Simulation summary

According to r²SCAN, an O atom (bonded to 1 In and 2 Zn; 3.76 Å from the defect) at an O vacancy (charge 0; the missing O was bonded to 5 Zn; nearest metals Zn at 1.7 Å, Zn at 1.8 Å, Zn at 2.0 Å, Zn at 2.1 Å and Zn at 2.5 Å) in amorphous indium zinc oxide with an atomic In:Zn ratio of 1:2 (remark: such values missed their lab check; a learned potential made the glass; it may ionize in a larger cell) has a ¹⁷O quadrupole coupling C_Q (eQV_zz/h) of 4.15 MHz and a quadrupole asymmetry parameter η of 0.72.

At the r²SCAN level, an O atom (bonded to 1 In and 3 Zn at 1.97 to 2.21 Å) in amorphous indium zinc oxide with an atomic In:Zn ratio of 1:5 (non-defective cell, melt-quench realization 4) (remark: such values missed their lab check; a learned potential made the glass) shows a ¹⁷O quadrupole coupling C_Q (eQV_zz/h) of -2.29 MHz and a quadrupole asymmetry parameter η of 0.49.

According to r²SCAN, an O atom (bonded to 4 In at 2.11 to 2.24 Å) in amorphous indium zinc oxide with an atomic In:Zn ratio of 1:3 (non-defective cell, melt-quench realization 6) (remark: such values missed their lab check; a learned potential made the glass) has a ¹⁷O quadrupole coupling C_Q (eQV_zz/h) of 2.22 MHz and a quadrupole asymmetry parameter η of 0.40.

According to LAK on r²SCAN geometries, an O atom (bonded to 3 Ga; 2.63 Å from the defect) at an O vacancy holding one H (charge +1; as H on metal; the missing O was bonded to 3 Ga; nearest metals Ga at 1.6 Å, Ga at 2.8 Å, Ga at 3.0 Å, Ga at 3.1 Å and Ga at 3.3 Å) in a-Ga₂O₃ (remark: such values missed their lab check; a learned potential made the glass) has a ¹⁷O quadrupole coupling C_Q (eQV_zz/h) of 5.06 MHz.

At the LAK on r²SCAN geometries level, an O atom (bonded to 2 Ga and 2 Zn; 2.60 Å from the defect) at an O vacancy with one H 2.2 Å away (charge -1; as H on metal; the missing O was bonded to 1 Ga and 3 Zn; the metals nearest to the vacant site are Zn at 1.5 Å, Zn at 1.9 Å, Zn at 2.1 Å, Ga at 2.3 Å and Ga at 3.4 Å) in amorphous gallium zinc oxide with an atomic Ga:Zn ratio of 1:1 (remark: such values missed their lab check; a learned potential made the glass; the structure isn't a minimum in HSE06; metals trap two of the electrons) shows a ¹⁷O quadrupole coupling C_Q (eQV_zz/h) of -2.30 MHz.

At the HSE06 on r²SCAN geometries level, an O atom (bonded to 3 Ga; 3.65 Å from the defect) at an O vacancy (charge +2; the missing O was bonded to 2 Ga and 1 Zn; nearest metals Ga at 1.6 Å, Ga at 2.4 Å, Zn at 2.7 Å, Ga at 3.0 Å and Ga at 3.5 Å) in amorphous oxide with a metal composition of In:Ga:Zn = 1:4:1 (remark: such values missed their lab check; a learned potential made the glass; includes a lasting rearrangement of the glass) shows a ¹⁷O quadrupole coupling C_Q (eQV_zz/h) of 5.76 MHz.

According to LAK on r²SCAN geometries, an O atom (of a hydroxyl; neighbours Ga at 1.96 Å (which has 4 O), Ga at 2.23 Å (5 O), In at 2.38 Å (6 O); H at 0.970 Å; 0.97 Å from the defect) at an O vacancy holding two H (charge +2; as one H on metal and a hydroxyl; the missing O was bonded to 3 Ga; nearest metals Ga at 1.8 Å, Ga at 2.3 Å, Ga at 2.7 Å, Ga at 3.0 Å and Ga at 3.0 Å) in amorphous indium gallium oxide with an atomic In:Ga ratio of 1:2 (remark: such values missed their lab check; a learned potential made the glass; the sign means little, as η is near 1) has a ¹⁷O quadrupole coupling C_Q (eQV_zz/h) of -6.64 MHz and a quadrupole asymmetry parameter η of 0.82.

At the HSE06 on r²SCAN geometries level, an O atom (bonded to 3 In at 2.00 to 2.12 Å) in amorphous oxide with a metal composition of In:Ga:Zn = 10:1:1 (non-defective cell, melt-quench realization 7) (remark: such values missed their lab check; a learned potential made the glass) shows a ¹⁷O quadrupole coupling C_Q (eQV_zz/h) of 5.04 MHz.

According to r²SCAN, an O atom (bonded to 3 In and 1 Zn at 2.06 to 2.23 Å) in amorphous indium zinc oxide with an atomic In:Zn ratio of 5:1 (non-defective cell, melt-quench realization 6) (remark: such values missed their lab check; a learned potential made the glass) has a ¹⁷O quadrupole coupling C_Q (eQV_zz/h) of 2.50 MHz and a quadrupole asymmetry parameter η of 0.43.

According to LAK on r²SCAN geometries, an O atom (bonded to 2 In and 2 Zn; 3.22 Å from the defect) at an O vacancy with one H 3.4 Å away (charge -1; as H on metal; the missing O was bonded to 1 Ga and 2 Zn; the metals nearest to the vacant site are Zn at 1.6 Å, Zn at 1.7 Å, Zn at 2.1 Å, Zn at 2.2 Å and Zn at 3.3 Å) in amorphous In-Ga-Zn oxide (In:Ga:Zn = 1:1:4) (remark: such values missed their lab check; a learned potential made the glass; it may ionize in a larger cell; metals trap two of the electrons, and in HSE06 such forms are almost never as stable as charge +1; includes a lasting rearrangement of the glass) has a ¹⁷O quadrupole coupling C_Q (eQV_zz/h) of -3.05 MHz.

According to HSE06 on r²SCAN geometries, an O atom (bonded to 4 In; to 3 In without the defect; 3.74 Å from the defect) at interstitial H (charge -1; as a hydroxyl; nearest metals In at 2.6 Å, In at 2.7 Å, In at 2.9 Å, In at 3.2 Å and In at 3.2 Å) in a-In₂O₃ (remark: such values missed their lab check; a learned potential made the glass; metals trap two of the electrons, and in HSE06 such forms are almost never as stable as charge +1; includes a lasting rearrangement of the glass) has a ¹⁷O quadrupole coupling C_Q (eQV_zz/h) of 4.35 MHz.

According to r²SCAN, an O atom (bonded to 2 In, 1 Ga and 1 Zn; 2.91 Å from the defect) at interstitial H (charge +1; as a hydroxyl; nearest metals Zn at 2.5 Å, In at 2.6 Å, In at 2.7 Å, Zn at 2.9 Å and In at 3.1 Å) in amorphous oxide with a metal composition of In:Ga:Zn = 2:1:2 (remark: such values missed their lab check; a learned potential made the glass) has a ¹⁷O quadrupole coupling C_Q (eQV_zz/h) of -2.78 MHz and a quadrupole asymmetry parameter η of 0.88.